Calculated properties

Compound; System; Functional; Remark; Result
the aqueous cleavage of the Ge-O bond of GeF3-OSi(OH)3 (a cluster model of a silicate of Ge) by HF; 3 further explicit waters, etchant at 1 mol/L, an alternative to the lowest path found, associative path; r2SCAN-D4/SMD//B3LYP-D4; "this method missed its lab check; rough, as a constrained structure stands in for a saddle"; Gibbs energy barrier at 25 °C (largest rise from the reactants or any minimum reached first) 52.2 kJ/mol
Si–O bond cleavage in SiF3-OSiH3 (a cluster model of SiO2) by HF2⁻ in aqueous solution; 4 further explicit waters, etchant at 1 mol/L, a second alternative to the lowest path found, associative path; r2SCAN-D4/SMD//B3LYP-D4; "this method missed its lab check; rough, as a constrained structure stands in for a saddle"; Gibbs energy barrier at 25 °C (largest rise from the reactants or any minimum reached first) 31.0 kJ/mol
aqueous oxidation of the Si-B bond of Si(OH)3-BH3⁻ (a cluster model of boron-doped silicon) by HO2⁻; 3 further explicit waters, etchant at 1 mol/L, an alternative to the lowest path found, multistep oxidation; DLPNO-CCSD(T)/CBS//B3LYP-D4 plus ωB97M-V/SMD solvation; "this method missed its lab check; continuum solvation is poor at so high a charge"; Gibbs energy barrier at 25 °C (largest rise from the reactants or any minimum reached first) 81.4 kJ/mol
Si–Si bond breaking by F⁻ attack on SiF3-SiH2F in water (cluster model for Si); 3 further explicit waters, etchant at 1 mol/L, associative path; PBE0-D3(BJ)/SMD//B3LYP-D4; "this method missed its lab check; rough, as its top isn't a saddle"; "Gibbs energy barrier at 25 °C (largest rise from the reactants or any minimum reached first) 79.2 kJ/mol; log10 of the Eyring rate per bond in s⁻¹ (25 °C, 1 mol/L of etchant) -1.1"